1. M-type GdTaO4 (C2/c), Bi substituting for Gd, 1 in 4: PBEsol a-axis length 7.016 Å, unit-cell edge length b 11.06 Å, cell parameter along the c axis 5.063 Å, ⟨d⟩ from the doped site to its 8 NNs 2.434 Å, relative change in volume per atom 1.260 %